compound, space group, system, theory, result
Li2(BH4)(NH2), R-3, "(01-12) surface, ending in H (out of HN) over half a plane of H, H, N (out of HN) and LiH4", DFT (r2SCAN), vertical relaxation of surface hydrogen (negative towards the centre of the slab) -0.08 Å
ordered Sr0.5Ca0.5N (001) surface, "C2/m, no. 12", "Ca-terminated, with N beneath", DFT (r2SCAN), vertical relaxation of surface calcium (negative towards the centre of the slab) -0.10 Å
ordered Sn0.5Ge0.5Te (001) surface, "Pnma, no. 62", "Ge-terminated, with Te beneath", r²SCAN+rVV10, vertical relaxation of surface germanium (negative towards the centre of the slab) 0.04 Å
ordered Hg0.25Zn0.75S (010) surface, "Pmn21, no. 31", "HgZnS-terminated, with S beneath", DFT (r2SCAN), vertical relaxation of surface zinc (negative towards the centre of the slab) -0.56 Å; vertical relaxation of surface mercury (negative towards the centre of the slab) -0.48 Å; vertical relaxation of surface sulfur (negative towards the centre of the slab) 0.13 Å
O10 Sc2 Se2 Te1 (100) surface, "P21/c, no. 14", "terminated by a half-occupied layer of O, with a half-occupied layer of O and Te beneath", DFT (r2SCAN), vertical relaxation of surface oxygen (negative towards the centre of the slab) -0.46 Å
Al1 Ge1 P1 (11-20) surface, "P3m1, no. 156", "Al1 Ge1 P1-terminated, with Al1 Ge1 P1 beneath", DFT (r2SCAN), vertical relaxation of surface aluminum (negative towards the centre of the slab) -0.47 Å; vertical relaxation of surface phosphorus (negative towards the centre of the slab) 0.10 Å
Sr-Co-Ga compound SrCoGa4, "Pmma, no. 51", "(001) surface plane, Sr-terminated, with 2 Ga beneath", DFT (r2SCAN), vertical relaxation of surface strontium (negative towards the centre of the slab) -0.10 Å
CoNb3S6 (cobalt niobium sulfide), "P6322, no. 182", "(10-10) surface plane, terminated by a half-occupied layer of Nb2S4, with CoNb2S4 beneath", DFT (r2SCAN), vertical relaxation of surface sulfur (negative towards the centre of the slab) -0.01 Å; vertical relaxation of surface niobium (negative towards the centre of the slab) -0.28 Å
Sr8AuN4 (strontium gold nitride), "R-3m, no. 166", "(0001) surface plane, terminated by a half-occupied layer of Au, with 4 Sr beneath", r²SCAN+rVV10, vertical relaxation of surface gold (negative towards the centre of the slab) -0.03 Å
LaYMn4Ge4 (lanthanum yttrium manganese germanide), "P4/mmm, no. 123", "(101) surface plane, terminated by 2 Ge, with 2 Mn beneath", DFT (r2SCAN), vertical relaxation of surface germanium (negative towards the centre of the slab) -0.08 Å
Fe2 O5 Te1 (100) surface, "P21/c, no. 14", "O-terminated, with Te beneath", r²SCAN+U, vertical relaxation of surface oxygen (negative towards the centre of the slab) -0.07 Å
InGaSb2, I-42d, "(001) surface, ending in half a plane of Sb over InGa", r²SCAN+rVV10, vertical relaxation of surface antimony (negative towards the centre of the slab) 0.07 Å
BaCaMgF6, P-31c, "(10-12) surface, ending in F over 2 F", DFT (r2SCAN), vertical relaxation of surface fluorine (negative towards the centre of the slab) -0.09 Å
BaCuSi (barium copper silicide), "P213, no. 198", "(210) surface plane, Cu-terminated, with Cu and Si beneath", DFT (r2SCAN), vertical relaxation of surface copper (negative towards the centre of the slab) -0.65 Å
Cr-Rh compound Cr3Rh, "Pm-3n, no. 223", "(100) surface plane, terminated by a half-occupied layer of Cr, with Cr2Rh beneath", DFT (r2SCAN), vertical relaxation of surface chromium (negative towards the centre of the slab) 0.07 Å
Cs2 Ge1 Se3 (001) surface, "C2/m, no. 12", "terminated by a half-occupied layer of Se, with CsGe beneath", r²SCAN+rVV10, vertical relaxation of surface selenium (negative towards the centre of the slab) -0.17 Å